Compound; Space group; Case; Theory; Remark; Result
tin-doped BAs (F-43m) with a dopant concentration of 5.7×10²⁰ atoms/cm³ (1.56% of the boron replaced); -; neutral dopants in a periodic supercell, undoped r2SCAN lattice parameters, without SOC; TASK on r2SCAN geometries; not checked against measurements; number of free electrons per dopant atom 1
non-crystalline In–Ga–Zn oxide with [In]:[Ga]:[Zn] = 3:1:1; -; "Ga atom (bonded to 4 O; 3.72 Å from the defect) at interstitial H (charge -1; as a hydroxyl; nearest metals Ga at 2.4 Å, In at 2.5 Å, In at 2.6 Å, Ga at 2.9 Å and In at 3.1 Å)"; r2SCAN; "not checked against measurements; a learned potential made the glass; it may ionize in a larger cell; metals trap two of the electrons, and in HSE06 such forms are almost never as stable as charge +1; includes a lasting rearrangement of the glass; without the cell's charged background, about 0.2 eV higher per unit of positive charge; with the core hole its sign may differ"; "initial-state Ga 1s core-level shift (CLS) from the mean Ga binding energy in the defect-free film -0.04 eV; initial-state contribution to the Ga 1s binding energy shift, referenced to the same atom with no defect present -0.10 eV"
N2 O1 Si2; Cmc2_1, #36; Cu_Si, M_tot = 3 μ_B at q = 0, M_tot = 2 μ_B at q = -1; HSE06; -; "(0/-1) level relative to the valence band maximum 1.14 eV; (0/-1) level's depth below the conduction band minimum 5.46 eV"
the gas-phase reaction MoOCl4 + Si(OH)3(Si(OH)3) → MoO(Si(OH)3)Cl3 + SiCl(OH)3; -; "second reactant: a molecular model of an oxygen vacancy, which is an Si-Si bond; surface modeled: silica"; PBE0-D3(BJ)//ωB97X-D3(BJ); "not checked against measurements; a species has a lower, rearranged form"; enthalpy of reaction at 298 K -88.9 kJ/mol
Hf1 O4 Zr1; Pc, #7; Y_Hf-H_i associate, polar orthorhombic phase, Hf and Zr in alternate (001) planes, charge 0, atom: Y with 7 O at 2.15 to 2.34 Å, part of the defect; r2SCAN; -; net Bader charge on Y in the ground state 2.24 e
gaseous Zn(SiH3); -; name: (silyl)zinc; G0W0@ωB97X-D3(BJ)//ωB97X-D3(BJ); not checked against measurements; negative of the energy of occupied level 7 relative to vacuum, counted from the highest, degenerate levels grouped 17.7 eV
gaseous Tb(diglyme)(hfac)3; -; from the crystal with space group Pna21, 4 formula units per primitive cell; rev-vdW-DF2; -; "dipole moment 8.42 D; average Tb–O bond length 2.418 Å"
W5Si3; I4/mcm; W5Si3-type structure, in tension along [110], other stresses relaxed; r2SCAN; -; "strain perpendicular to both the pulling direction and [001] at 1% axial extension -0.3 %; strain perpendicular to both the pulling direction and [001] at 2.5% axial extension -0.7 %; strain perpendicular to both the pulling direction and [001] at 5% axial extension -1.4 %; strain perpendicular to both the pulling direction and [001] at 7.5% axial extension -2.0 %; strain perpendicular to both the pulling direction and [001] at 10% axial extension -2.7 %"
AlN(0001) 2×2 (N adatoms, H-covered); -; reaction H(g) + H* → H2(g) (abstraction by a radical) at a surface N adatom, in-plane supercell area 1.00 nm²; transition-state theory on r2SCAN+rVV10; this method missed its lab check on barriers; "base-10 logarithm of the per-site rate (s⁻¹, per free site) of barrier crossing from the gas at 1 Torr and 1100 °C 4.3; base-10 logarithm of the per-site rate (s⁻¹, per free site) of barrier crossing from the gas at 1 Torr and 1350 °C 4.5; base-10 logarithm of the per-site rate (s⁻¹, per free site) of barrier crossing from the gas at 1 Torr and 1600 °C 4.8"
Al3 Cu2; P-3m1, #164; Cl_i, one host Cu atom pushed out of its lattice position; r2SCAN; "not checked against measurements; a lower pair with a displaced host atom isn't counted"; "E_f − E_f,min for Cl sites, Cu-rich limit bounded by zero native defect formation energy 0.03 eV; E_f − E_f,min for Cl sites, Al-rich limit bounded by zero native defect formation energy 0.34 eV; relative formation energy of Cl (most stable site = 0) at chemical potentials midway between the two limits 0.10 eV"
a single Mo adatom on Al(111) with Zr in a quarter of its top layer; -; -; r2SCAN+rVV10; "not checked against measurements; the adatom is metastable, as it's lower once it enters or rearranges the surface; functionals disagree on its spin; the added element's arrangement is assumed"; "E_a for hopping along the fast-diffusion direction 0.130 eV; adatom–surface atom exchange barrier, E_ex 0.210 eV"
a-SiO2 with 4.1 F atoms/nm²; -; etch step (*O)3SiF + FNO(g) → (*O)2SiF2 + *ONO (FNO breaking the Si-O back bond), central Si with r(Si–F) = 1.56 Å and r(Si–O) = 1.61, 1.62, 1.64 Å before reaction, scissile bond 1.64 Å, A_cell = 1.45 nm²; rev-vdW-DF2//r2SCAN+rVV10; "not checked against measurements; one patch of a glass that a learned potential made; one site of one small amorphous model; the surface is metastable, as it has a lower form"; "reactant adsorption energy (negative if bound) -0.31 eV; ΔE (separated reactants → product) -1.25 eV"
the transition state of the gas-phase ligand exchange TaF5 + SiCl(CH3)3 → TaClF4 + SiF(CH3)3; -; singlet path; ωB97X-D3(BJ); -; "imaginary frequency magnitude 189 cm⁻¹; Hirshfeld charge of the first reactant fragment -0.16 e"
Pca2_1 Hf0.5Zr0.5O2(001) ferroelectric capacitor with Si-terminated CoSi2(001) electrodes under short-circuit boundary conditions; -; 8 cation planes thick, ordered alloy, fluorite-type CoSi2 strained to fit the film, abrupt single-domain model, polarization counted from cubic fluorite, with 1 O removed for each outermost cation at its top interface, polarized away from the top interface; r2SCAN+rVV10; "not checked against measurements; the electrode is strained by up to 5.1%"; out-of-plane electric field in the film (negative when opposite to the polarization) 0.6 MV/cm
stibnite Sb2S3; Pnma, #62; Sn_S, 4c Wyckoff site, 3 Sb neighbors, mean distance 2.75 Å; HSE06; -; "(+4/0) level relative to the valence band maximum 0.87 eV; (+4/0) level's depth below the conduction band minimum 0.96 eV; (0/-2) level relative to the valence band maximum 1.42 eV; (0/-2) level's depth below the conduction band minimum 0.42 eV"
monoclinic ZrO2; P2_1/c, #14; Rh_Zr, charge +1, spin 1, about C1 symmetry, nucleus: O with 1 Rh at 1.82 Å and 2 Zr at 2.37 to 2.43 Å, 1.82 Å from the atom with the most spin; r2SCAN on HSE06 geometries; -; "¹⁷O quadrupole coupling constant 2.77 MHz; atomic spin population (Voronoi partitioning) 0.490 electrons"
protolytic elimination of HF from Ti(CH3O)2F2 + CH3OH to form Ti(CH3O)3F in the gas phase; -; -; transition-state theory with Eckart tunneling on CCSD(T)//ωB97X-D3(BJ); "the same calculation in ωB97M-V missed its lab check on rates; its basis overbinds saddles with such heavy atoms, so the barrier is probably too low"; "log10 of the high-pressure-limit rate constant (cm³ molecule⁻¹ s⁻¹) at 100 °C -17.2; log10 of the high-pressure-limit rate constant (cm³ molecule⁻¹ s⁻¹) at 200 °C -16.7; log10 of the high-pressure-limit rate constant (cm³ molecule⁻¹ s⁻¹) at 300 °C -16.4; log10 of the high-pressure-limit rate constant (cm³ molecule⁻¹ s⁻¹) at 400 °C -16.1"
H3O⁺-mediated hydrolysis of the Si–O bond of Si(OH)3-OH in water; -; 4 added explicit waters, c(etchant) = 1 mol/L, along the associative path; ωB97M-V/SMD//B3LYP-D4; "this method missed its lab check; probably too high, as the hydronium must stay beside the bond"; "reactant-complex free energy at 25 °C, referenced to the free reactants 27.5 kJ/mol; free energy of the adduct intermediate relative to the isolated reactants at 25 °C 63.2 kJ/mol; ΔG(TS2, Si–O cleavage + 2 H transfers) vs. separated reactants at 25 °C 68.9 kJ/mol; ΔG of the product complex vs. separated reactants (25 °C) 19.8 kJ/mol"
interstitial O near the interface of amorphous Al2O3 on amorphous InGa3Zn2O8; -; 1.9 Å into the amorphous InGa3Zn2O8 from interface 1, bonded to 2 Ga + 1 Zn at charge +1, bonded to 1 Ga + 1 In + 1 Zn at charge -2; HSE06; "one site in one model; the defect moves or rebonds away from this site"; "net spin moment of the cell at charge 0 0.00 μ_B; shortest bond length of the O atom, to Ga, charge state 0 1.841 Å; q_IAO(O), charge state 0 -0.92 e"
TiSi2; Fddd; Y migration by the vacancy mechanism, on Ti's site, paired with a vacancy of Ti, axes a < b < c; optB86b-vdW on r2SCAN geometries; "the same calculation in r2SCAN missed its lab check; an upper bound"; E_a for diffusion at constant c_v 3.43 eV
the gas-phase abstraction BCl3 + GeH3 → BCl2 + GeH3Cl; -; -; transition-state theory with Eckart tunneling on ωB97M-V//ωB97X-D3(BJ); -; "log10 of the high-pressure-limit rate constant (cm³ molecule⁻¹ s⁻¹) at 100 °C -27.7; log10 of the high-pressure-limit rate constant (cm³ molecule⁻¹ s⁻¹) at 200 °C -24.6; log10 of the high-pressure-limit rate constant (cm³ molecule⁻¹ s⁻¹) at 300 °C -22.6; log10 of the high-pressure-limit rate constant (cm³ molecule⁻¹ s⁻¹) at 400 °C -21.2"
ligand redistribution SiH2I2(g) + Al(C2H5)3(g) → SiH2ICH2CH3(g) + Al(C2H5)2I(g); -; -; transition-state theory with Eckart tunneling on ωB97M-V//ωB97X-D3(BJ); not checked against measurements; "log₁₀ reaction probability per collision (100 °C, high-pressure limit) -14.5; log₁₀ reaction probability per collision (200 °C, high-pressure limit) -12.9; log₁₀ reaction probability per collision (300 °C, high-pressure limit) -11.8; log₁₀ reaction probability per collision (400 °C, high-pressure limit) -11.0"
rhombohedral LaAlO3; -; Mg_Al-Sr_La associate, charge 0, atom: O with 1 O at 1.54 Å, 1 Al at 1.89 Å, 1 Mg at 2.19 Å, 3 La at 2.57 to 3.06 Å and 1 Sr at 2.85 Å, 2.2 Å from the defect; r2SCAN ΔSCF; "such values missed their lab check; less sure, as charge may have moved towards the hole"; "O 1s binding energy shift with respect to the pristine bulk 2.59 eV; final-state contribution to the O 1s core-level shift relative to the perfect crystal -0.61 eV"
reaction AlH(CH3)2* → AlH(CH3)* + CH3* on Al/Ni-terminated NiAl(110) precovered with 7.5 CH3 per nm²; -; slab cell with a surface area of 0.94 nm²; RPBE//rev-vdW-DF2; "the barrier may be far too high, as the path may not begin at the reactant's lowest pose; counts from the reactant's rearranged layer; the top may be too high, as its layer is in a higher form than the reactant's"; "TS energy vs. gas-phase reactant 1.16 eV; change in transition-state energy from the clean surface, with both energies relative to the gas 1.70 eV"
pristine molybdenum (110) substrate; -; "surface Mo atom (bonded to 10 Mo, and to Cl of the adsorbate; level with the adsorbate-free surface's top heavy atom; one of 2 alike) beside intact adsorbed AlMeCl2, surface coverage 0.89 nm⁻²"; r2SCAN ΔSCF on r2SCAN+rVV10 geometries; "its lab check passed, but had no case like this; at best metastable, as a reacted form is lower"; "Mo 3d5/2 binding energy (referenced to the Fermi level, calibrated to one measured line) 227.75 eV; E_B(Mo 3d5/2) − E_B(substrate Mo 3d5/2) -0.15 eV; initial-state contribution to the Mo 3d5/2 core-level shift relative to the substrate peak -0.01 eV; Mo 3d5/2 core-level shift from the substrate line (final-state part only) -0.14 eV"
hydroxylated wurtzite ZnO(0001), with 5.6 bridging OH per nm²; -; Si atom (bonded to 2 H and 2 I, and to O of the surface) of intact adsorbed SiH2I2, coverage 0.92 per nm²; r2SCAN ΔSCF on r2SCAN+rVV10 geometries; "its lab check passed, but had no case like this; the slab has an unscreened polarization field; the slab's own field lowers the top's lines by roughly 0.2 eV against the substrate's; at best metastable, as a reacted form is lower; a bond of the surface opens"; binding energy E_b of the silicon 2p3/2 level with respect to the vacuum level of the surface without adsorbates (calibrated to one measured line) 104.73 eV
fluorinated monoclinic HfO2(001) with a bridging F density of 7.6 nm⁻², after HF adsorption at 1.9 nm⁻²; -; removal of one surface atom as HfF4(g), 1.05 nm² slab cell; rev-vdW-DF2//r2SCAN+rVV10; "not checked against measurements; an upper bound; the starting surface has a lower form"; minimum removal energy over the sites sampled, any ligands coming from the surface 4.55 eV
interstitial C at the coincidence interface of Al-terminated θ-CuAl2(001) with TiN(001); -; 1 solute per 0.72 nm², 1:4 surface unit cell match, twist angle 0°, TiN strain 0.3% and 0.3%; RPBE; "the same calculation in r2SCAN missed its lab check; an idealized interface, with no sites tried inside the TiN"; change in Griffith work of interfacial separation per solute atom (Rice-Wang, negative if embrittling), solute on the TiN fracture surface 1.00 eV
RuSi; Pm-3m; Co migration by the vacancy mechanism, on Si's site, paired with a vacancy of Si; RPBE on r2SCAN geometries; "not checked against measurements; a structure wasn't relaxed in its final electronic state; may not be converged with the cell's size"; E_b(solute–vacancy), with E_b > 0 for attraction 0.08 eV
bilayer heterojunction with a ZrS2 top layer and a polar CuInP2Se6 bottom layer; -; √3×√3 on 1×1, 30° twist, polar layer lattice-matched by strain, its polarization P directed toward ZrS2, contact at its Cu-side surface; r2SCAN+rVV10; not checked against measurements; calculated band-gap energy 0.41 eV
diffusion of the pair of substitutional Al and a vacancy on Si sites in bulk fluorite NiSi2; -; -; RPBE; not checked against measurements; migration energy barrier 1.26 eV
hexagonal La2O3; P-3m1; Cr on La's site, net spin 3 μB at charge 0 and 4 μB at charge -1; HISS; "one vibration describes it poorly; the host also self-traps holes; such barriers missed their lab check, and real ones can be far lower"; Marcus barrier for valence-band hole capture by the -1 charge state 0.25 eV